Simulation summary

WC predicts that AgMg2InO4 in I-42m (remark: doubtful: it includes the strain energy of another functional's geometry) has a formation energy of -1.75 eV atom⁻¹.